When gaseous Ru(CO)3(PMe3)⁻ (doublet, anion of: tricarbonyl(trimethylphosphine)ruthenium) is calculated with ωB97X-D3(BJ), the zero-point energy is 3.786 eV. When the gas-phase dissociative electron attachment e⁻ + AsPhCl2 → AsPhCl⁻ + Cl is calculated with r²SCAN-D4//ωB97X-D3(BJ) (remark: not checked against measurements), the thermochemical threshold energy at 0 K is 1.51 eV.